Calculated properties

Compound	Space group	Case	Method	Result
TaCu2(11-20) surface	P6/mmm	film 8.4 angstroms in thickness	r2SCAN+SOC	surface formation energy 2.4 J/m2
SrPt2In3	Cmcm	-	r²SCAN	lattice parameter a 10.36 Å; cell parameter along the b axis 9.008 Å; c-axis length 5.811 Å; crystallographic density D_x 10.07 g/cm3; average nearest-neighbor distance 2.839 Å; shortest nearest-neighbor distance 2.719 Å